First-principles data

[LDA] Co8Fe4AlSi3 (Pm-3m, No. 221), +3% biaxial strain in the (001) plane: density of states within about 0.4 eV of the Fermi energy = 1.035 states/eV per atom, spin polarization near EF = -58.91 %, maximum local spin moment = 2.653 Bohr magnetons
[PBEsol] LaCoAl6 (P4/mmm, No. 123), on the lattice of LaCoGa6: density of states within about 0.2 eV of the Fermi energy = 0.405 states/eV per atom, Voigt–Reuss–Hill shear modulus = 57.49 GPa, E_VRH = 146.3 GPa, single-crystal elastic constant C11 = 185.9 GPa, single-crystal elastic constant C12 = 51.92 GPa, single-crystal elastic constant C13 = 72.07 GPa
[PBEsol] AgPdNiGa (Pmmm, No. 47) (remark: doubtful: it relaxed to a cell whose proportions differ from the given one's by over 8%): bulk modulus B0 = 167 GPa
[PBEsol] MoV2Te4 (C2/m, No. 12) (remark: doubtful): density of states within about 0.2 eV of the Fermi energy = 0.680 states/eV per atom, spin polarization near EF = 50.08 %, maximum local spin moment = 1.672 Bohr magnetons
[SevenNet-l3i5 (machine-learned potential)] Ba2NiO2F2 (I4/mmm, No. 139): Voigt–Reuss–Hill shear modulus = 35.54 GPa, E_VRH = 92.03 GPa, single-crystal elastic constant C11 = 119.5 GPa, single-crystal elastic constant C12 = 64.71 GPa, single-crystal elastic constant C13 = 44.03 GPa, single-crystal elastic constant C33 = 128.7 GPa
[TASK] LiNbIrAl (P-42m, No. 111): density of states within about 0.4 eV of the Fermi energy = 0.159 states/eV per atom
[BLYP] InS (indium monosulfide) (Pnnm, No. 58): hole effective mass (harmonic mean over directions) = 0.571 m0
[PET-OMAD-S (machine-learned potential)] Ir2CuAl4 (R-3m): lowest q = 0 optical phonon frequency ν_opt (minus sign if imaginary) = 64.54 1/cm
[PBEsol] Mg2Ge2S3Se (R-3m, No. 166): E_f = -0.83 eV per atom
[PET-MAD-S 1.6 (machine-learned potential)] In4Ga3P5Bi2 (R3m, No. 160): volume = 21.8 Å^3/atom
[r2SCAN+rVV10] V6ReMn (Cmmm, No. 65): density of states within about 0.2 eV of the Fermi energy = 0.794 states/eV per atom
[r2SCAN] BaAlAsPO8 (P3m1, No. 156), +3.6% shear strain between [1-100] and [0001]: ⟨dNN⟩ = 1.725 Å, shortest As–X distance (X in the first shell) = 1.662 Å, maximum distance from As to its first-shell neighbors = 1.674 Å
[MACE-MPA-0 (machine-learned potential)] Sc3Au2Ag (P4/mmm, No. 123): E_f = -0.64 eV per atom
[HSEsol] CoCu4Al2 (R-3m, No. 166): computed energy band gap = 0.00 eV
[HSE06] Na2InGaTe4 (Amm2, No. 38): unit-cell edge length a = 4.396 Å, b = 8.807 Å, unit-cell edge length c = 14.98 Å, volumetric mass density = 4.244 g/cc, ⟨dNN⟩ = 2.780 Å
[PBEsol+SOC] EuCo2Sb2 (I4/mmm): total magnetic moment per atom = 1.65 Bohr magnetons per atom
[r2SCAN+rVV10] ZrMoSnSe6 (P3m1, No. 156): E_f = -0.76 eV per atom
[rev-vdW-DF2] MoS3 (molybdenum trisulphide) (Pnma, No. 62), -1.2% biaxial strain in the (001) plane (remark: doubtful): electron effective mass = 0.99 m0
[MACE-MPA-0 (machine-learned potential)] MnPd2 (Cmcm) (remark: not the ground state): E_f = -0.22 eV per atom
[HSE06] HfSi (hafnium monosilicide) (F-43m, No. 216): computed minimum direct band gap = 0.536 eV
[PBEsol] Ni2CuIn4 (R-3m): bulk modulus B0 = 90 GPa
[HSE06] V2GaC (P63/mmc): single-crystal elastic constant C33 = 343.0 GPa, single-crystal elastic constant C44 = 160.8 GPa, Poisson's ratio from the Hill-averaged bulk and shear moduli = 0.218, longitudinal sound velocity vl (polycrystalline) = 7.692 km/s, transverse acoustic velocity vT in polycrystalline form = 4.617 km/s, Debye temperature (elastic) = 672.1 K
[vdW-DF2] RuAu2O5 (I4mm, No. 107), on the lattice of RuCu2O5: density of states within about 0.2 eV of the Fermi energy = 0.274 states/eV per atom
[r2SCAN] Hf5Zn3 (P4/mmm, No. 123), -1% biaxial strain in the (001) plane (remark: doubtful): strain energy per atom = 1.667 meV/atom
[PBEsol] C8H9NTe (P-1, No. 2): computed energy band gap = 1.61 eV
[r2SCAN] UCuP2 (P4/nmm, No. 129): E_f = -0.81 eV per atom
[r2SCAN] FeRh2Ga3 (P4/mmm, No. 123): volume = 12.9 Å^3/atom
[r2SCAN+SOC] TaRh5 (Cmmm, No. 65), +1% biaxial strain in the (010) plane: density of states within about 0.2 eV of the Fermi energy = 0.750 states/eV per atom
[r2SCAN] Rb4IrS4 (C2/m, No. 12), on the lattice of Cs4IrS4: total magnetic moment per atom = 0.33 Bohr magnetons per atom
[HSE06] WNi2 (C2/m, No. 12) (remark: without LO-TO splitting): ω_max(Γ) = 253 1/cm
[r2SCAN] Zr4C2AsSe (P-6m2, No. 187), on the lattice of Ti4C2AsSe: ⟨dNN⟩ = 2.299 Å, avg. NN distance at the Zr site (3 neighbors) = 2.210 Å
[PBEsol+DMFT] SrMgPd2Si2 (P-3m1, No. 164): long-time d-shell moment in the paramagnet (maximum over sites) = 0.004 Bohr magnetons, instantaneous d-shell moment (maximum over sites) = 0.671 Bohr magnetons, quasiparticle mass enhancement = 1.005